Crystal  Space group  Theory  Result
MoPbO4  I4_1/amd  r2SCAN  Fröhlich coupling α of the electrons 4.76; binding of the electrons' large polaron 168.7 meV; Fröhlich coupling α of the holes 3.64; binding of the holes' large polaron 127.1 meV; electronic permittivity behind the polarons 4.13; static permittivity behind the polarons 23.8
NaSrP  P4/nmm  r2SCAN  Fröhlich coupling α of the electrons 1.18; binding of the electrons' large polaron 38.4 meV; Fröhlich coupling α of the holes 1.48; binding of the holes' large polaron 48.3 meV; mean energy of the longitudinal polar phonons 32 meV; electronic permittivity behind the polarons 6.75
KGeIF2  P2_1/m  r2SCAN  Fröhlich coupling α of the electrons 5.36; binding of the electrons' large polaron 134.1 meV; Fröhlich coupling α of the holes 7.81; mean energy of the longitudinal polar phonons 23 meV; electronic permittivity behind the polarons 3.02; static permittivity behind the polarons 6.6
NaZnF3  R3c  r2SCAN  Fröhlich coupling α of the electrons 3.80; binding of the electrons' large polaron 199.2 meV; Fröhlich coupling α of the holes 8.55; mean energy of the longitudinal polar phonons 50 meV; electronic permittivity behind the polarons 2.16; static permittivity behind the polarons 7.1
Hg2GeSe4  I-4  r2SCAN+rVV10  Fröhlich coupling α of the electrons 0.45; binding of the electrons' large polaron 6.9 meV; Fröhlich coupling α of the holes 1.06; binding of the holes' large polaron 16.5 meV; static permittivity behind the polarons 17.2; mean energy of the longitudinal polar phonons 15 meV
BiI3  R-3c  r2SCAN+rVV10  Fröhlich coupling α of the electrons 2.10; binding of the electrons' large polaron 31.9 meV; Fröhlich coupling α of the holes 1.88; binding of the holes' large polaron 28.4 meV; mean energy of the longitudinal polar phonons 15 meV; static permittivity behind the polarons 65.3
Ca2SiC2  Ibam  r2SCAN  Fröhlich coupling α of the electrons 0.91; binding of the electrons' large polaron 42.8 meV; Fröhlich coupling α of the holes 0.92; binding of the holes' large polaron 43.0 meV; mean energy of the longitudinal polar phonons 46 meV; electronic permittivity behind the polarons 9.32
BiNiNbO5  Pm  r2SCAN+rVV10  Fröhlich coupling α of the electrons 1.55; binding of the electrons' large polaron 97.2 meV; static permittivity behind the polarons 18.7; mean energy of the longitudinal polar phonons 60 meV
RbSbBrF3  P-1  r2SCAN  Fröhlich coupling α of the electrons 5.39; binding of the electrons' large polaron 141.9 meV; mean energy of the longitudinal polar phonons 24 meV; electronic permittivity behind the polarons 2.84; static permittivity behind the polarons 7.5